Simulation summary

Hf(OEt)4 adsorbed on dried amorphous SiO2, with strained, exposed Si and 1.4 free OH per nm², coverage 0.34 per nm², reacted: split into HfC6H15O3 (on O and Si) and C2H5O (on Si), 1 Hf-O bond opened
functional: r²SCAN+rVV10
remark: this method missed its lab check; one small patch, and a learned potential made the glass; counts from the monomer, though the vapour can be largely dimers; the surface is metastable, as it has a lower form; other products may be lower
reactive adsorption energy from the gas (negative if exothermic): -5.61 eV

MoF6 on clean W(110), coverage 0.88 per nm², reacted: split into MoF4 (on W) and 2 × F (on W), 2 Mo-F bonds opened
functional: vdW-DF2
remark: the same calculation in r2SCAN+rVV10 missed its lab check; other products may be lower
reactive adsorption energy from the gas (negative if exothermic): -4.86 eV

SiHCl3 on the Si(100)-(2×1):F surface, one F on every dimer atom, coverage 0.85 per nm², reacted: split into SiHFCl2 (with F from the surface, unbound) and Cl (on Si), 1 Si-Cl bond opened
functional: r²SCAN+rVV10
remark: not checked against measurements; other products may be lower
reactive adsorption energy from the gas (negative if exothermic): -0.72 eV

CO2 on wurtzite-type ZnO(10-10) bearing 3.0 singly coordinated OH, 3.0 bridging OH and 3.0 molecular H2O per nm², coverage 0.75 per nm², reacted: CHO3 (with OH from the surface, on Zn)
functional: rev-vdW-DF2//r²SCAN+rVV10
remark: not checked against measurements; other products may be lower
reactive adsorption energy from the gas (negative if exothermic): -0.42 eV

AlMe3 adsorbed on bare monoclinic WO3(001), coverage 0.92 per nm², reacted: split into AlC2H6 (on O) and CH3 (on O), 1 Al-C bond opened
functional: rev-vdW-DF2//r²SCAN+rVV10
remark: not checked against measurements; electrons probably enter the slab's conduction band, so it's sensitive to the cell and method; counts from the monomer, though the vapour can be largely dimers; other products may be lower
reactive adsorption energy from the gas (negative if exothermic): -2.44 eV

SiH4 adsorbed on Mo(110)-(2×1)-O with 0.5 ML O in threefold hollows, coverage 0.89 per nm², reacted: split into SiH3 (on O) and H (on Mo), 1 Si-H bond opened
functional: rev-vdW-DF2
remark: not checked against measurements; other products may be lower
reactive adsorption energy from the gas (negative if exothermic): -1.16 eV

Ta(NMe2)5 adsorbed on bare α-Al2O3(0001), coverage 0.73 per nm², reacted: split into TaC8H24N4 (on Al and O) and C2H6N (on Al), 1 Ta-N bond opened
functional: rev-vdW-DF2//r²SCAN+rVV10
remark: not checked against measurements; other products may be lower
reactive adsorption energy from the gas (negative if exothermic): -3.78 eV

HCl adsorbed on GaN(0001), with OH on three in four of the top Ga atoms and H2O on the rest, coverage 0.95 per nm², reacted: split into Cl (unbound) and H (on O), 1 Cl-H bond opened
functional: ωB97M-V//r²SCAN+rVV10
remark: not checked against measurements; the slab has an unscreened polarization field; the surface is metastable, as it has a lower form; other products may be lower
reactive adsorption energy from the gas (negative if exothermic): -0.78 eV

adsorbed HCl on clean TiN(100), coverage 0.86 per nm², reacted: split into Cl (on Ti) and H (on Ti), 1 Cl-H bond opened
functional: vdW-DF2
remark: the same calculation in r2SCAN+rVV10 missed its lab check
reactive adsorption energy from the gas (negative if exothermic): -1.69 eV

CH2 on clean Ir(111), coverage 0.98 per nm², reacted: split into CH (on Ir) and H (on Ir), 1 C-H bond opened
functional: RPBE
remark: the same calculation in r2SCAN+rVV10 missed its lab check; other products may be lower
reactive adsorption energy from the gas (negative if exothermic): -4.40 eV

acetylacetone (enol) adsorbed on bare cubic TaN(100), distorted, coverage 0.65 per nm², reacted: split into C5H7O (on Ta) and OH (on Ta), 1 C-O bond opened
functional: vdW-DF2
remark: the same calculation in r2SCAN+rVV10 missed its lab check; the thin slab distorts; the surface is metastable, as it has a lower form; other products may be lower
reactive adsorption energy from the gas (negative if exothermic): -3.79 eV

AlMe2Cl adsorbed on β-Si3N4(0001) with 6.0 Cl and 6.0 NH per nm², coverage 0.67 per nm², reacted: split into AlCH3Cl2 (with Cl from the surface, unbound) and CH3 (on Si), 1 Al-C bond opened
functional: HSE06-D3//r²SCAN+rVV10
remark: not checked against measurements; counts from the monomer, though the vapour can be largely dimers; other products may be lower
reactive adsorption energy from the gas (negative if exothermic): -1.23 eV

NF3 on the bare (010) surface of orthorhombic NiSi (Pnma, b the shortest lattice parameter), coverage 0.89 per nm², reacted: split into N (on Ni and Si) and 3 × F (on Si), 3 F-N bonds opened
functional: rev-vdW-DF2
remark: not checked against measurements; the thin slab distorts; the surface is metastable, as it has a lower form; other products may be lower
reactive adsorption energy from the gas (negative if exothermic): -11.41 eV

acetylacetone (enol) adsorbed on Si0.5Ge0.5(100)-(2×1), with one H on each dimer atom, coverage 0.82 per nm², reacted: C5H9O2 (with H from the surface, on Si), 1 O-H bond opened and 1 O-H bond formed
functional: RPBE-D3//r²SCAN+rVV10
remark: not checked against measurements; one random arrangement of the alloy; other products may be lower
reactive adsorption energy from the gas (negative if exothermic): -0.92 eV

WF6 adsorbed on the clean β-Ga2O3(010) surface, coverage 0.73 per nm², reacted: split into WF5 (on Ga and O) and F (on Ga), 1 W-F bond opened
functional: rev-vdW-DF2//r²SCAN+rVV10
remark: not checked against measurements; the surface is metastable, as it has a lower form; other products may be lower
reactive adsorption energy from the gas (negative if exothermic): -2.81 eV

HF adsorbed on chlorinated monoclinic HfO2(-111), with 2.3 terminal Cl and 6.9 bridging Cl per nm², coverage 0.76 per nm², reacted: split into F (on Hf) and H (on Cl), 1 F-H bond opened
functional: r²SCAN+rVV10
remark: not checked against measurements; other products may be lower
reactive adsorption energy from the gas (negative if exothermic): -0.87 eV